We ran r2SCAN+rVV10 on the reaction SiH3* → SiH2* + H* (further dissociation; following SiH4 → SiH3* + H*; the grafted Si is bonded to three Co of the surface) on bare Co(0001) surface (0.84 nm² supercell) (remark: not checked against measurements) and found that its reaction barrier is 0.05 eV and its reverse barrier height Eb,rev is 0.13 eV.
We ran rev-vdW-DF2//r2SCAN+rVV10 on the reaction AsCl3(g) → AsCl2* + Cl* (dissociative adsorption; the two halves go to the two atoms of one dimer) at whichever two nearby dimer atoms give the lowest path (bare Ge and bare Ge) on clean Ge(001)-(2×1) (2.56 nm² supercell) (remark: r2SCAN+rVV10 missed its lab check on barriers) and found that its barrier height referenced to the adsorbed state is 0.04 eV, its ETS relative to separated reactants is -0.52 eV, its reverse barrier height Eb,rev is 1.63 eV and its overall activation energy, largest rise from any state to a later one is 0.04 eV.
When the ligand transfer F* + SiFCl3 → Cl* + SiF2Cl2, which hands Cl to a top Zn atom (originally bonded to 4 F and 1 O) on fluorinated wurtzite ZnO(10-10), with 11.9 F per nm² (1.34 nm² cell) is calculated with r2SCAN+rVV10 (remark: this method missed its lab check on barriers; the surface is metastable, as it has a lower form), the E(TS) − E(adsorbed state) is 0.46 eV, the transition state energy with respect to the separated reactants is -0.09 eV, the energy barrier of the back reaction from the adsorbed products is 1.53 eV and the largest cumulative energy rise from any state to a later one on the reaction and desorption pathway is 0.53 eV.
We ran r2SCAN+rVV10 on the ligand transfer F* + SnCl4 → Cl* + SnFCl3, which hands Cl to a top Hf atom (originally bonded to 5 F and 3 O) on fluorinated m-HfO2(-111) with 18.3 F/nm² (1.31 nm² supercell) (remark: this method missed its lab check on barriers; a higher saddle may lie on the way; a lower path may exist; the saddle may be that of another motion; the starting site has a lower form; the surface is metastable, as it has a lower form) and found that its E(TS) − E(adsorbed state) is 0.77 eV, its transition state energy with respect to the separated reactants is 0.22 eV and its energy barrier of the back reaction from the adsorbed products is 0.73 eV.
When the etch step (*O)3SiF + HF(g) + HF(g) → (*O)2SiF2 + *OH + HF(g) (HF breaking the Si-O back bond, with a second HF as the proton's relay) on (101) face of α-cristobalite SiO2 carrying 4.9 NH2 per nm² (cell area 1.63 nm²) is calculated with HSE06-D3(BJ)//r2SCAN+rVV10 with a ωB97M-V cluster correction (remark: r2SCAN+rVV10 missed its lab check on barriers; the surface is metastable, as it has a lower form), the E_act (adsorbed reactants → TS) is 1.38 eV, the TS energy relative to isolated reactants is 0.25 eV and the energy barrier for the back reaction from the adsorbed product complex is 0.52 eV.
We ran rev-vdW-DF2//r2SCAN+rVV10 on the reaction Ta-N-H* + TaCl5 → Ta-N-TaCl4* + HCl (next cycle's ligand exchange; following N-H* + TaCl5 → N-TaCl4* + HCl and then N-TaCl4* + NH3 → N-TaCl3(NH2)* + HCl and then N-TaCl3(NH2)* + NH3 → N-TaCl2(NH2)2* + HCl and then N-TaCl2(NH2)2* + NH3 → N-TaCl(NH2)3* + HCl and then N-TaCl(NH2)3* + NH3 → N-Ta(NH2)4* + HCl; the grafted Ta is bonded to one NH of the surface) on β-Si3N4(0001) with 6.0 NH2 and 6.0 NH per nm² (1.50 nm² cell) (remark: r2SCAN+rVV10 missed its lab check on barriers; a lower path may exist; the saddle may be that of another motion) and found that its E_act (adsorbed reactants → TS) is 0.65 eV, its TS energy relative to isolated reactants is -1.23 eV, its reverse activation energy from an intermediate is 0.28 eV and its overall barrier Eb (biggest climb from any state to a downstream state, up to and including desorption) is 1.04 eV.
We ran rev-vdW-DF2//r2SCAN+rVV10 on the reaction O-H* + O-Zn(OH)* → (O)2Zn* + H2O (condensation; following O-H* + ZnMe2 → O-ZnMe* + CH4 and then O-ZnMe* + H2O → O-Zn(OH)* + CH4; the grafted Zn is bonded to one O and two OH of the surface) on hydroxylated α-Al2O3(0001) with 15.3 bridging OH per nm² (cell area 1.37 nm²) (remark: not checked against measurements) and found that its energy barrier is 1.00 eV and its back-reaction barrier from the surface-bound products is 0.10 eV.
When the reaction Al(CH3)2* → AlCH3* + CH3* (decomposition of an adsorbed fragment; the group's CH3 moves to a surface Si atom that is three or more bonds from its site, and its Al atom bonds to a surface Si atom that is two bonds from its site) at the two atoms of one dimer (Si-Al(CH3)2 and Si-CH3) on otherwise unpassivated Si(001)-(2×1) (2.36 nm² supercell) is calculated with HSE06-D3(BJ)//r2SCAN+rVV10 (remark: r2SCAN+rVV10 missed its lab check on barriers; a state with two lone dangling bonds may have a lower, spin-polarized form; the reference surface relaxed to a lower form), the reaction barrier is 0.24 eV and the reverse barrier height Eb,rev is 1.18 eV.
When the reaction O-H* + AlCl3 → O-AlCl2* + HCl (first ligand exchange) on hydroxylated monoclinic ZrO2(-111), with 2.3 terminal OH, 2.3 bridging OH and 2.3 H2O per nm² (1.33 nm² cell) is calculated with r2SCAN+rVV10 (remark: this method missed its lab check on barriers; a higher saddle may lie on the way; other bonds change too), the E_act (adsorbed reactants → TS) is 1.09 eV, the TS energy relative to isolated reactants is -2.37 eV, the back-reaction barrier from the surface-bound products is 0.41 eV and the overall barrier Eb (biggest climb from any state to a downstream state, up to and including desorption) is 1.36 eV.
We ran rev-vdW-DF2//r2SCAN+rVV10 on the reaction CH3* + H* → CH4(g) (recombinative desorption) at facing atoms of two dimer rows (Ge-CH3 and Sn-H) on H-terminated Ge(001)-(2×1) except at the reaction site (2.56 nm² supercell) (remark: r2SCAN+rVV10 missed its lab check on barriers) and found that its reaction barrier is 1.76 eV and its reverse barrier height with respect to the products in their adsorbed state is 1.06 eV.
When the reaction SiH3* → SiH2* + H* (decomposition of an adsorbed fragment; the group's H moves to a surface P atom that is three or more bonds from its site, and its Si atom bonds to a surface In atom that is two bonds from its site) at two bonded surface atoms (In-SiH3 and P-H) on otherwise uncovered (110) surface of InP (1.47 nm² supercell) is calculated with r2SCAN+rVV10 (remark: this method missed its lab check on barriers), the reaction barrier is 1.42 eV and the reverse barrier height Eb,rev is 0.80 eV.
When the reaction W-O + NH3 → W-NH2 + H-O of one molecule with one W-O bond in WO3 with an amorphous structure (at the bond with the most stable TS found) is calculated with rev-vdW-DF2 on r2SCAN+rVV10 geometries (remark: barely checked against measurements; a learned potential made the glass; its cells are open ones, with large voids; probably about 0.2 eV too low, to judge by coupled cluster on molecules; the search is unsure in glasses with a metal), the Ea (from the molecule's lowest state next to the bond) is 1.08 eV.
We ran RPBE//r2SCAN+rVV10 on the reaction SnH4(g) → SnH3* + H* (dissociative adsorption) at neighbouring atoms of two dimers in one row (bare Ge and bare Ge) on clean Si(001)-2×1 (2.36 nm² cell) (remark: r2SCAN+rVV10 missed its lab check on barriers; a barrierless path may exist; a state with two lone dangling bonds may have a lower, spin-polarized form) and found that its barrier height referenced to the adsorbed state is 0.23 eV.
When the reaction Al-O + H2 → Al-H + H-O of one molecule with one Al-O bond in Al3O3N with an amorphous structure (one representative 1.79 Å bond, attacked Al coordinated by 2 O and 2 N, leaving O by 3 Al at 119° and 139° to that bond) is calculated with PBE0-D3(BJ) on r2SCAN+rVV10 geometries (remark: barely checked against measurements; a learned potential made the glass; other bonds change too; probably about 0.2 eV too low, to judge by coupled cluster on molecules; the search is unsure in glasses with a metal; includes the molecule's move from another atom, where it may react more easily; the attacked bond doesn't fully break), the Ea (from the molecule's lowest state next to the bond) is 1.56 eV.
We ran RPBE//r2SCAN+rVV10 on the reaction H* + H* → H2(g) (recombinative desorption) at two top atoms that face each other across a trough (Ga-H and Sb-H) on otherwise uncovered (110) surface of GaSb (1.58 nm² supercell) (remark: r2SCAN+rVV10 missed its lab check on barriers) and found that its reaction barrier is 0.54 eV and its reverse barrier height with respect to the products in their adsorbed state is 1.11 eV.
We ran r2SCAN+rVV10 on the reaction Si-N + CH3OH → Si-OCH3 + H-N of one molecule with one Si-N bond in amorphous Si2N2O (at one 1.69 Å bond picked as typical, with the attacked Si bonded to 1 O and 3 N, and the leaving N to 3 Si at angles of 90° and 156° to the bond) (remark: barely checked against measurements; a learned potential made the glass; other bonds change too; probably about 0.2 eV too low, to judge by coupled cluster on molecules; includes the molecule's move from another atom, where it may react more easily; the attacked bond doesn't fully break) and found that its Ea (from the molecule's lowest state next to the bond) is 1.72 eV.
When the reaction H2O(g) → OH* + H* (dissociative adsorption; OH goes to the Ga atom and H to the As atom) at two bonded surface atoms (bare Ga and bare As) on clean GaAs (110) (1.35 nm² supercell) is calculated with HSE06-D3(BJ)//r2SCAN+rVV10 (remark: r2SCAN+rVV10 missed its lab check on barriers), the barrier height referenced to the adsorbed state is 1.63 eV, the ETS relative to separated reactants is 0.71 eV and the reverse barrier height Eb,rev is 0.66 eV.
When the ligand transfer F* + BCl3 → Cl* + BFCl2, which hands Cl to a top Sn atom (originally bonded to 6 F; already with 2 Cl in place of as many F) on SnF4(001) facet (1.65 nm² supercell) is calculated with rev-vdW-DF2//r2SCAN+rVV10 (remark: r2SCAN+rVV10 missed its lab check on barriers), the E(TS) − E(adsorbed state) is 0.46 eV, the transition state energy with respect to the separated reactants is 0.18 eV and the energy barrier of the back reaction from the adsorbed products is 0.13 eV.
When the reaction H2O(g) + H* → OH* + H2(g) (exchange with a surface group; the molecule's H atom bonds to the surface group's H atom, and the rest of the molecule stays on the surface) at a surface Al atom on H-covered AlN(0001) (H on three top atoms in four, 1.00 nm² cell) is calculated with rev-vdW-DF2//r2SCAN+rVV10 (remark: not checked against measurements; a higher saddle may lie on the way; the saddle covers only a later part of the step; the saddle may be that of another motion), the barrier height referenced to the adsorbed state is 0.42 eV and the ETS relative to separated reactants is -1.56 eV.
We ran r2SCAN+rVV10 on the reaction Sn-O + H2O → Sn-OH + H-O of one molecule with one Sn-O bond in SnO2 with an amorphous structure (at the bond with the most stable TS found) (remark: barely checked against measurements; a learned potential made the glass; probably about 0.2 eV too low, to judge by coupled cluster on molecules; the search is unsure in glasses with a metal; the molecule may have easier ways to react; the attacked bond doesn't fully break) and found that its Ea (from the molecule's lowest state next to the bond) is 0.03 eV.
We ran r2SCAN+rVV10 on the reaction F* + H* → HF (ligand's removal by adsorbed hydrogen; following HF → F* + H*) on bare Al(111) surface (1.10 nm² supercell) (remark: not checked against measurements) and found that its reaction barrier is 1.34 eV and its reverse barrier height with respect to the products in their adsorbed state is 0.23 eV.
We ran RPBE//r2SCAN+rVV10 on the reaction C2H5* + H* → C2H6(g) (recombinative desorption) at two neighbouring top atoms (In-C2H5 and In-H) on H-terminated InN(0001) apart from the reaction site (3/4 ML H, 1.30 nm² supercell) (remark: r2SCAN+rVV10 missed its lab check on barriers) and found that its reaction barrier is 1.63 eV.
When the reaction O-H* + O-TiCl3* → (O)2TiCl2* + HCl (later ligand exchange; following O-H* + TiCl4 → O-TiCl3* + HCl; the grafted Ti is bonded to two O and one OH of the surface) on a-Ta2O5 with 4.7 OH/nm² (1.27 nm² supercell) is calculated with HSE06-D3(BJ)//r2SCAN+rVV10 (remark: r2SCAN+rVV10 missed its lab check on barriers; may be largely strain; one patch of a glass that a learned potential made), the reaction barrier is 0.76 eV and the reverse barrier height with respect to the products in their adsorbed state is 0.43 eV.
We ran RPBE//r2SCAN+rVV10 on the reaction Ga(CH3)2* → GaCH3* + CH3* (decomposition of an adsorbed fragment; the group's CH3 moves to a surface In atom that is bonded to its site, and its Ga atom bonds to a surface As atom that is two bonds from its site) at two bonded surface atoms (In-CH3 and As-Ga(CH3)2) on otherwise uncovered (110) surface of InAs (1.57 nm² supercell) (remark: r2SCAN+rVV10 missed its lab check on barriers) and found that its reaction barrier is 0.82 eV and its reverse barrier height Eb,rev is 0.35 eV.
We ran RPBE//r2SCAN+rVV10 on the etch step (*C)2(*CF)CF + HF(g) → (*C)2CF2 + *CHF (HF breaking the C-C dimer bond) on diamond(100)-(2×1), with one F on each dimer atom (1.01 nm² cell) (remark: r2SCAN+rVV10 missed its lab check on barriers) and found that its E_act (adsorbed reactants → TS) is 6.78 eV, its TS energy relative to isolated reactants is 6.82 eV, its back-reaction barrier is 0.24 eV and its overall activation energy (maximum energy increase from any state to any subsequent state) is 6.82 eV.
We ran PBE0-D3(BJ) on r2SCAN+rVV10 geometries on the reaction Al-O + NH3 → Al-NH2 + H-O of one molecule with one Al-O bond in LaAlO3 with an amorphous structure (single site picked for low TS energy, d(Al–O) = 1.78 Å, attacked Al coordination 4 O, leaving O coordination 2 Al + 2 La, angles to the bond at that O = 99°, 109°, 136°) (remark: barely checked against measurements; a learned potential made the glass; other bonds change too; probably about 0.2 eV too low, to judge by coupled cluster on molecules; the search is unsure in glasses with a metal) and found that its Ea (from the molecule's lowest state next to the bond) is 0.34 eV.
When the reaction Ga(CH3)3(g) + NH2* → NH(Ga(CH3)2)* + CH4(g) (exchange with a surface group; the two bonds swap partners) at a surface Ga atom on otherwise uncovered (10-10) surface of GaN (with an H-terminated N neighbour, 1.32 nm² supercell) is calculated with HSE06-D3(BJ)//r2SCAN+rVV10 (remark: not checked against measurements; a higher saddle may lie on the way; the saddle covers only a later part of the step), the E_act, measured from the start of the reaction coordinate is 1.57 eV and the ETS relative to separated reactants is -1.58 eV.
When the ligand transfer F* + Hhfac → hfac* + HF, which hands hfac to a top Zr atom (originally bonded to 6 F) on (-111) surface of β-ZrF4 (1.80 nm² supercell) is calculated with RPBE//r2SCAN+rVV10 (remark: r2SCAN+rVV10 missed its lab check on barriers; the barrier may be largely the molecule's release from another site), the E(TS) − E(adsorbed state) is 0.88 eV, the transition state energy with respect to the separated reactants is 1.18 eV, the energy barrier of the back reaction from the adsorbed products is 0.07 eV and the largest cumulative energy rise from any state to a later one on the reaction and desorption pathway is 1.18 eV.